DFT results

Sc6InN7 in Immm, no. 71, [100]–[001] shear strain: +6.75%
functional: LDA
remark: doubtful: the gap is so narrow that the bands may be inverted
conduction-band effective mass: 0.24 m₀